DFT results

CuEuTeF in P4/nmm, #129 by r2SCAN meta-GGA → average Bader charge of Eu 1.56 e, average Bader charge of Cu 0.21 e, average Bader charge of Te -0.92 e, average Bader charge of F -0.86 e